Computed values

Within r²SCAN, CrRu<sub>2</sub> (space group Cmmm) (using the CrAu<sub>2</sub> cell parameters) is found to have a calculated energy gap of 0.00 eV.
LaPdSi (space group P-6m2) (under uniaxial strain of +2.4% in the [1-100] direction, other dimensions fixed) was studied in LAK, where its calculated energy gap equals 0.00 eV.